Computed values

[r2SCAN+D3(BJ)-ATM] RhPt3 [No. 221]: mean density of states in a window of roughly ±0.2 eV centred on EF = 1.693 states/eV per atom, average Fermi velocity = 3.616 10⁵ m/s, direction-averaged Drude plasma frequency = 8.210 eV, ρ0λ averaged over transport directions = 3.703 10⁻¹⁶ Ω m²
[r²SCAN] ZrPd6Sb [No. 123]: 300 K lattice-scattering resistivity in the basal plane = 40.51 uOhm cm, ρph(300 K) along c = 58.80 uOhm cm, λe-ph = 0.426, electron mean free path (EMFP) at room temperature = 4.535 nm
[r²SCAN] Ti2NbPt [Fm-3m]: volume = 15.9 Å³ per atom
[HSE06] SrHSI [No. 186] (remark: doubtful: the cell may not be fully relaxed; without LO-TO splitting): highest Γ-point phonon frequency = 2705 1/cm